Simulation summary

1. monoclinic HfO2 (space group P21/c), Si on Hf's site next to a vacancy of O, charge +1, spin 1/2, on the O site with 3 Hf at a mean 2.08 Å, about C1 symmetry, nucleus: Si with 4 O at 1.67 to 1.72 Å, part of the defect, 3.33 Å from the atom with the most spin: hybrid DFT (HSE06) (remark: this charge is never the stable one) net spin on the atom (in its Voronoi cell) 0.013 electrons, net p spin on the atom (in its PAW sphere) -0.001 electrons, net d spin on the atom (in its PAW sphere) 0.001 electrons
2. bare (10-10) surface of wurtzite ZnO, reaction Hf(NMe2)4 → Hf(NMe2)3* + NMe2* (dissociative adsorption), slab model with a 1.34 nm² lateral cell: rev-vdW-DF2//r2SCAN+rVV10 (remark: r2SCAN+rVV10 missed its lab check on barriers; a higher saddle may lie on the way; crowded by its periodic images; the saddle covers only a later part of the step) activation barrier (from the adsorbed state) 0.17 eV, transition-state energy (relative to the separated reactants) -3.16 eV, reverse barrier 0.13 eV
3. amorphous form of In2O3, In atom (with a share of the trapped electrons; neighbours O at 2.18, 2.22, 2.24, 2.32 and 2.36 Å; nearest metal In at 2.90 Å; 6.36 Å from the defect) at interstitial H (charge -1; as a hydroxyl; nearest metals In at 2.7 Å, In at 2.9 Å, In at 2.9 Å, In at 3.0 Å and In at 3.2 Å): DFT (r2SCAN) (remark: a learned potential made the glass; the structure isn't a minimum in HSE06; it may ionize in a larger cell; metals trap two of the electrons, and in HSE06 such forms are almost never as stable as charge +1; includes a lasting rearrangement of the glass) gain of s electrons in the atom's sphere (relative to the same atom without the defect) 0.08
4. bare zinc-blende ZnS(110): r2SCAN on r2SCAN+rVV10 geometries electronic dielectric constant (in the middle of a thin slab, along its normal) 5.4
5. third transition state in the aqueous cleavage of the Si-O bond of Si(CH=CH2)(OH)2-OSiH3 (a cluster model of a low-k film or a silane's monolayer) by H3PO4, 3 further explicit waters, etchant at 1 mol/L, associative path; at this point: Si-O breaks: B3LYP-D4/C-PCM Si-O distance (bond to the leaving group) 2.295 Å, magnitude of the imaginary frequency 57 cm-1
6. amorphous InGaZnO4 of low density (5.24 g/cm³), In atom (bonded to 6 O at 2.10 to 2.51 Å), defect-free, quenched sample 2: HSE06 on r2SCAN geometries (remark: such values missed their lab check, which had only other elements; a learned potential made the glass) quadrupole coupling C_Q of ¹¹⁵In 187 MHz
7. CCHCHCCHCHCHCO on the (211) surface of rhodium: rev-vdW-DF2 shortest bond from adsorbate C to surface Rh 1.99 Å, shortest bond from adsorbate O to surface Rh 2.08 Å, longest C-C bond length within the adsorbate 1.48 Å, C-O bond length within the adsorbate 1.28 Å
8. aqueous-phase ligand exchange between [CrO2(OH)2] and H2O2 yielding [CrO2(O2)(H2O)] + H2O, ligand, in any protonation state: peroxide: ωB97M-V/SMD//B3LYP-D4 with 12 explicit outer waters plus a DLPNO-CCSD(T) correction found without them (remark: not checked against measurements, and ωB97M-V/SMD's mean absolute error on binding constants is 1.8 log units; a large T1 diagnostic; a species often fell apart among outer waters) log10 of the equilibrium constant at 25 °C 10.6
9. gas-phase dissociation 2-C4F8⁺ → CF3CFCF + CF3⁺, parent molecule: (E)-octafluoro-2-butene: ωB97M-V//ωB97X-D3(BJ) (remark: not checked against measurements) dissociation energy at 0 K 2.72 eV
10. a free-standing (001) film of 6 cation layers cut from monoclinic (P21/c) ZrO2, with 3 H2O taken up on each face per 27 Å² cell: r2SCAN on r2SCAN+rVV10 geometries (remark: the same calculation in r2SCAN+rVV10 missed its lab check) surface energy (mean of both faces, relative to the crystal and free H2O at 0 K) -0.47 J/m², energy change from the bare film (per H2O taken up, negative if favorable) -1.145 eV
11. bond scission step MoNF5* → MoF5* + N* on the Mo/N-terminated (001) facet of β-Mo2N: RPBE//rev-vdW-DF2 (remark: this method puts whole depositions too far uphill) reaction energy (each species adsorbed separately) -1.58 eV
12. 4H-silicon carbide (space group P63mc, #186), (V_Si–O_i) defect complex, 4H, charge state -1, S = 1/2, hexagonal Si site, approximately Cs symmetry: hybrid DFT (HSE06) net spin on all the C atoms 0.89 electrons, net spin on all the O atoms 0.05 electrons, net spin on all the Si atoms 0.06 electrons
13. reaction in water of the H2F3⁻ anion with the silicon nitride model compound Si(NH2)3-NHSiH3 to break the Si–N bond, with 3 extra explicit water molecules and 1 M etchant, via an associative route: ωB97M-V/SMD//B3LYP-D4 (remark: this method missed its lab check) electronic energy of the reactant complex relative to the separated reactants -72.2 kJ/mol, electronic energy of the first transition state relative to the separated reactants (Si-F forms) -61.8 kJ/mol, electronic energy of the first intermediate relative to the separated reactants (adduct) -122.7 kJ/mol, electronic energy of the second transition state relative to the separated reactants (2 H transfers) -88.7 kJ/mol, electronic energy of the second intermediate relative to the separated reactants (adduct) -127.3 kJ/mol, electronic energy of the third transition state relative to the separated reactants (Si-N breaks) -85.0 kJ/mol
14. Y-doped, O-deficient Pca2_1 HfO2 with Y on 6.25% of cation sites and O vacancies on 1.56% (charge-compensating) plus 1.56% (uncompensated) of the O sites, zero stress, single Hf30Y2O62 SQS, homogeneous polarization switching via the tetragonal phase: HSE06 on r2SCAN+rVV10 geometries calculated band gap (at the transition state) 2.27 eV
15. zinc-blende GaAs (space group F-43m), N on As's site, in its lowest form at each charge: DFT (r2SCAN) relaxation volume (charge 0) -29.3 Å³, slope of the formation energy with tensile biaxial strain in the (001) plane (charge 0) 151 meV/%, slope of the formation energy with tensile strain under uniaxial stress along [110] (charge 0) 74 meV/%
16. free pair of neutral iron and cesium atoms, lowest state found, E(AB) − E(A) − E(B): scalar-relativistic Hartree-Fock (remark: not checked against measurements) interaction energy (1.3 Å apart) 50.54 eV, interaction energy (1.4 Å apart) 35.77 eV, interaction energy (1.5 Å apart) 25.48 eV, interaction energy (1.6 Å apart) 18.62 eV, interaction energy (1.8 Å apart) 10.54 eV, interaction energy (2 Å apart) 6.565 eV
17. La-doped wurtzite GaN with La on 4.17% of cation sites, 0 GPa, one Ga46La2N48 quasirandom supercell, lowest of the unconstrained ferroelectric switching paths found, 48 formula units: DFT (LDA) (remark: not checked against measurements) switching barrier 107.5 meV per formula unit
18. vacancy-compensated Cd-doped Pca2₁ ZrO2, Cd on 3.12% of cation sites and vacancies on 1.56% of O sites, zero stress, single Zr31CdO63 SQS, homogeneous polarization switching via the tetragonal phase: r2SCAN+rVV10 (remark: this method missed its lab check; real films switch at far lower fields) intrinsic coercive field from the path's steepest slope (forward) 8.7 MV/cm, intrinsic coercive field from the path's steepest slope (backward) 6.8 MV/cm
19. *SiBrI3 → *SiBrI2 + *I on NbSi2(10-12) (Si-terminated): optB88-vdW//rev-vdW-DF2 (remark: not checked against measurements) reaction energy (each species adsorbed separately) -1.57 eV
20. GaSb (space group F-43m), perfect screw dislocation, Burgers vector 1/2⟨110⟩, line along ⟨110⟩, core structure: shuffle set, in the middle of a six-membered ring, dipole array with cores 21 Å apart: dielectric-dependent r2SCAN hybrid on r2SCAN geometries (remark: the same calculation in r2SCAN missed its lab check; the lowest core is split in two, so its energy depends on the cell) core energy above that of the lowest structure in r2SCAN 0.108 eV/Å
21. O-enriched TiN(001)/monoclinic HfO2(010)/TiN(001) heterostructure (O excess of 3.7 nm⁻²), N atom (bonded to 1 H at 1.04 Å and 3 Ti at 2.15 to 2.29 Å; bonded to the added H; 2.1 Å into the electrode from the electrode's outer plane) at interstitial H (2.7 Å into the electrode from the electrode's outer plane) in a stack: r2SCAN ΔSCF (remark: atoms' shifts narrowly missed their lab check; one small model of the interface) core-level N 1s binding energy (from the Fermi level, calibrated to one measured line) 397.75 eV, core-level N 1s binding-energy shift (relative to the mean line inside the electrode without the defect) 0.59 eV
22. α-gallium nitride, (Zn_Ga–H_i) defect complex, charge 0, C3v symmetry, local vibrational mode: the highest of 3, mainly a stretch of N-H: PBEsol at r2SCAN's lattice harmonic wavenumber 3388 cm-1
23. Σ21 (111) twist grain boundary in rock-salt MgO: hybrid DFT (HSE06) (remark: not checked against measurements) grain boundary energy 1.420 J/m²
24. Y-doped wurtzite GaN with Y on 16.7% of cation sites, (0001) film, -2% biaxial strain, Ga40Y8N48 SQS cell, homogeneous polarization switching via the h-BN-like structure: r2SCAN+rVV10 (remark: this method missed its lab check; real films switch at far lower fields) intrinsic coercive field from the path's steepest slope (forward) 46.1 MV/cm, intrinsic coercive field from the path's steepest slope (backward) 44.5 MV/cm